DFT results

Task: estimate the PBEsol result for Al2CoTi in No. 139.
Answer: magnetic moment per atom 0.33 Bohr magnetons per atom

Task: estimate the PBEsol result for a sheet of NiPS3 (remark: not the ground state).
Answer: magnetic moment per atom 0.35 Bohr magnetons per atom

Q: What does r²SCAN give for Sr2CoBi2O6 in Cmmm?
A: The magnetic moment per atom is 0.03 Bohr magnetons per atom.

Task: estimate the PBE result for Co2Rh in No. 164.
Answer: magnetic moment per atom 1.36 Bohr magnetons per atom

Task: estimate the PBE result for Co3Fe2Pt in No. 65 (-3% equibiaxial strain in (001), other strain components zero).
Answer: magnetic moment per atom 1.80 Bohr magnetons per atom

Task: estimate the PBEsol result for Ni2OSe in No. 123.
Answer: magnetic moment per atom 0.14 Bohr magnetons per atom

Q: What does r²SCAN give for cubic perovskite calcium ruthenium trioxide?
A: The magnetic moment per atom is 0.41 Bohr magnetons per atom.

Task: estimate the PBE result for FeMnLiNi in Pmmm.
Answer: magnetic moment per atom 1.75 Bohr magnetons per atom

Task: estimate the RPBE result for Mn3Sn in No. 194 (collinear AFM, moments changing sign from one (0001) plane to the next).
Answer: magnetic moment per atom 0.00 Bohr magnetons per atom

Task: estimate the PBE+U result for F12Fe3Rb2Sn in No. 166.
Answer: magnetic moment per atom 0.22 Bohr magnetons per atom

Q: What does PBEsol give for CoFe in Cmmm?
A: The magnetic moment per atom is 2.13 Bohr magnetons per atom.
In the lab, CoFe (CsCl type (B2), Pm-3m) shows a saturation moment per atom of 2.35 μB (atomically ordered).

Q: What does PBE give for CrCsP2Se7 in No. 5 (uniaxially strained by +0.5% along [100])?
A: The magnetic moment per atom is 0.27 Bohr magnetons per atom.